{"formula": "Sc,Mo co-doped antipolar orthorhombic Pbca ZrO2 with 12.5% Sc and 6.25% Mo on the cation sites", "case": "σ = 0, single SQS configuration, Zr26Sc4Mo2O64", "xc": "r2SCAN+rVV10", "volume per cation site [Å³]": 33.30}
{"formula": "polar Pca2₁ phase of ZrO2 with 12.5 cat.% Al and compensating vacancies on 3.12% of O sites", "case": "(111) epitaxial film, +2% biaxial strain, alloy modeled by one Zr28Al4O62 SQS, polarization reversal of 32 formula units along the lowest path found without constraints", "xc": "r2SCAN+rVV10", "remark": "the polar phase is strongly distorted", "volume per cation site (at the transition state) [Å³]": 33.62, "computed band gap (at the transition state) [eV]": 4.0}
{"formula": "cubic zinc-blende GaN with 4.17% of the cations substituted by Be and 4.17% by Ti", "case": "σ = 0, single SQS configuration, Ga44Be2Ti2N48", "xc": "r2SCAN+rVV10", "volume per cation site [Å³]": 22.40}
{"formula": "antipolar orthorhombic Pbca HfO2 with a lanthanum cation fraction of 6.25% and a compensating oxygen-vacancy concentration of 1.56% of O sites", "case": "in-plane cell vectors of the polar phase's (001) plane scaled by +3% biaxial strain, own orientation of lowest energy, one special quasi-random Hf30La2O63 cell", "xc": "r2SCAN+rVV10", "volume per cation site [Å³]": 34.57, "mean in-plane stress (positive if tensile) [GPa]": 9.9}
{"formula": "wurtzite GaN with Li on 4.17% of the cation sites and Si on 8.33% of the cation sites", "case": "stress-free, one quasi-random Ga42Si4Li2N48 cell, uniform polarization reversal through the layered hexagonal structure", "xc": "r2SCAN+rVV10", "volume per cation site (at the transition state) [Å³]": 21.70, "c/a ratio (at the transition state)": 1.412, "computed band gap (at the transition state) [eV]": 1.8}
{"formula": "Pca2₁ HfO2 with Mg on 6.25% and W on 6.25% of the cation sites", "case": "0 GPa, one Hf28Mg2W2O64 quasirandom supercell, spatially uniform +P to −P switching, tetragonal pathway", "xc": "r2SCAN+rVV10", "remark": "the tetragonal structure is distorted", "volume per cation site (at the transition state) [Å³]": 33.09, "computed band gap (at the transition state) [eV]": 3.1}
{"formula": "layered hexagonal GaN co-doped with 12.5 cat% Mg and 12.5 cat% Ge, held flat", "case": "σ = 0, single SQS configuration, Ga36Mg6Ge6N48", "xc": "r2SCAN+rVV10", "volume per cation site [Å³]": 22.13, "c/a ratio": 1.381}